monoclinic Mg2CdHg3S6 (Cm, No. 8) / PBEsol+D3(BJ) / hole eff. mass (directional harmonic avg.) 0.206 m_e
InGa3TeSe3 (P3m1), Bi substituting for Se (site 2 of 3), 8.33% Bi / PBE0 (remark: doubtful: differences from other cells or methods may come from unequal k-meshes, smearings or other settings) / cell spin magnetic moment 0.000 μB / highest spin magnetic moment among all atomic sites 0.001 μB
CrB-type ZrSi / PBE / average DOS within approximately ±0.4 eV of the Fermi level 0.347 states/eV per atom
monoclinic Al6P2As3Sb (Cm, No. 8), (010) facet, 18.2 Å film / PW91 / computed energy gap 1.36 eV
Mg2CdZn3O6 (P3m1), N substituting for O (site 5 of 6), 1 in 18 / LDA / cell spin magnetic moment 1 μB / highest spin magnetic moment among all atomic sites 0.664 μB
β-GaAlO3, (100) facet, 11.8 Å film / PBE / electron affinity χ 3.85 eV
TaSe2, 2D form / PBE / workfunction 4.70 eV
Mo3Al3Si2Ge (C2) / PBEsol / average DOS within approximately ±0.4 eV of the Fermi level 0.456 states/eV per atom / energy relative to the composition-weighted average of MoAlGe and MoAlSi in their P3212 forms 2.656 meV per atom
antifluorite Mg2Ge, (111) facet, 3.7 Å film / HSE06@PBE / electron affinity χ 2.59 eV
trigonal Ge2SiC (P3m1, No. 156) / PBEsol / volume 15.9 Å³ per atom
rhombohedral ordered In0.5Al0.5P0.5Sb0.5 (R3m, No. 160), (11-20) facet, 4.2 Å film / MACE-MPA-0 (machine-learned potential) / surface formation energy 0.30 J/m2
rutile GeO2 (P42/mnm, No. 136), neutral vacancy on the O sublattice, 48-atom cell, O-rich / SevenNet-l3i5+D3(BJ) (machine-learned potential) / defect formation enthalpy ΔHf 4.44 eV
fcc Sn, (111) facet, 8.2 Å film / PBE / surface formation energy 0.30 J/m2; vs observed: Sn (I41/amd): mean surface energy = 0.685 J/m² (at the melting point)
tetragonal Li4CaN2 (I41/amd, No. 141), (110) facet, 5.3 Å film / PBE+D3 (remark: doubtful: it includes the strain energy of another functional's geometry) / surface formation energy 1.64 J/m2
rock-salt AgCl (Fm-3m, No. 225) / PBEsol / lattice constant a 5.445 Å / density 5.896 g cm⁻³ / mean nearest-neighbour (NN) spacing 2.723 Å / mean bond length at the Ag site for 6-fold coordination 2.723 Å; vs observed: a = 5.549 Å (chlorargyrite, rock salt, 299 K, X-ray diffraction), density = 5.56 g/cm³ (single crystal, 293 K)
Cd3Br2Cl4 (P-1) / PBE+D3(BJ) / ΔEf -1.16 eV atom⁻¹